Simulation summary

cyclo-C(CHCH)CCHCHCHCH adsorbed on Mo(321)
functional: r²SCAN+rVV10//rev-vdW-DF2
remark: the same calculation in rev-vdW-DF2 missed its lab check
formation energy referenced to gas-phase CH₄ and H₂: 6.96 eV

cyclo[C(C(CH₃)₂)CHCHC(CH₃)CHCH]/Ru(101̄1) adsorption system
functional: rev-vdW-DF2
remark: this method missed its lab check
formation energy referenced to gas-phase CH₄ and H₂: 5.75 eV

O-site N dopant in a-InGaZnO₄ (270 K/ps quench), at an O site originally bonded to Ga at 1.89 Å, Zn at 2.04 Å, Zn at 2.04 Å, Zn at 2.10 Å, Fermi level at the conduction band minimum, against ½N2 and ½O2
functional: HISS
remark: a learned potential made the glass; not checked against measurements, and a related check on crystals missed; a single hole may be bound too weakly; one site in one model; may include the glass's own relaxation
E^f (q = 0): 5.13 eV